Computed values

When L12 TiPd3 [No. 221] is calculated with vdW-DF2, the density of states within about 0.4 eV of the Fermi level is 1.181 states/eV per atom.
When TiMoCN [No. 174] is calculated with r2SCAN+SOC, the density of states within about 0.4 eV of the Fermi level is 0.421 states/eV per atom.
We ran BEEF-vdW on La2Au [Pnnm] (on the lattice of La2Ir) and found that its density of states within about 0.4 eV of the Fermi level is 1.649 states/eV per atom.
We ran PBEsol on TiMo3Si2C6 [No. 156] and found that its density of states within about 0.4 eV of the Fermi level is 0.428 states/eV per atom.
We ran optB88-vdW on HfZrTi2Ta4Ge4 [No. 38] and found that its density of states within about 0.4 eV of the Fermi level is 0.581 states/eV per atom.
We ran PBEsol on Ca4Zn3CdSi4 [No. 44] and found that its density of states within about 0.4 eV of the Fermi level is 0.258 states/eV per atom, its shear modulus (Hill average) is 41.51 GPa, its Young's modulus (Hill average) is 100.0 GPa, its highest zone-centre vibration of the computed cell is 339.2 cm⁻¹, its Poisson's ratio (Hill average) is 0.205 and its longitudinal speed of sound in a polycrystal is 5.396 km/s.
We ran vdW-DF3-opt2 on Pt5Se6Te4 [P3m1] (+2.25% uniaxial strain along [11-20]) and found that its density of states within about 0.4 eV of the Fermi level is 0.345 states/eV per atom.
We ran MS-PBEl on FeMn3Al2 [No. 123] and found that its density of states within about 0.4 eV of the Fermi level is 0.593 states/eV per atom, its spin polarisation near the Fermi level is 20.00 % and its largest spin moment on one atom is 3.349 μB.
When TiTe [No. 62] is calculated with PBEsol+SOC, the density of states within about 0.4 eV of the Fermi level is 0.738 states/eV per atom.
We ran LDA on L10 IrMn and found that its density of states within about 0.4 eV of the Fermi level is 1.085 states/eV per atom and its largest spin moment on one atom is 2.225 μB.
We ran r2SCAN+SOC on AuS2 [No. 205] and found that its density of states within about 0.4 eV of the Fermi level is 0.411 states/eV per atom.
When Ta2Nb2Pt [No. 8] is calculated with PBEsol, the density of states within about 0.4 eV of the Fermi level is 0.804 states/eV per atom, the shear modulus (Hill average) is 79.45 GPa, the Young's modulus (Hill average) is 212.7 GPa, the highest zone-centre vibration of the computed cell is 238.9 cm⁻¹, the energy of mixing from Ta4Pt and Nb4Pt in the I4/m structure is -1.528 meV/atom and the Poisson's ratio (Hill average) is 0.339.
When Li2HfIn3 [No. 123] is calculated with LDA, the density of states within about 0.4 eV of the Fermi level is 0.369 states/eV per atom.
When NbVMo2Se8 [Pmm2] is calculated with rVV10, the density of states within about 0.4 eV of the Fermi level is 0.583 states/eV per atom, the spin polarisation near the Fermi level is -6.66 %, the shear modulus (Hill average) is 24.75 GPa, the Young's modulus (Hill average) is 63.26 GPa, the largest spin moment on one atom is 0.535 μB and the Poisson's ratio (Hill average) is 0.278.
We ran PBEsol on Sc2SeS [No. 160] and found that its density of states within about 0.4 eV of the Fermi level is 0.328 states/eV per atom.
We ran r²SCAN on Mg4Mn4Si3Ge [No. 107] (+1.5% axial strain along [110] at fixed cross-section) (remark: not the ground state; doubtful: the cells may be in different spin or electronic states, so their differences needn't come from the stated change) and found that its density of states within about 0.4 eV of the Fermi level is 0.541 states/eV per atom, its spin polarisation near the Fermi level is -4.59 %, its largest spin moment on one atom is 2.964 μB, its energy relative to the unstrained cell is 0.018 meV/atom and its uniaxial stress, positive in tension is 0.234 GPa.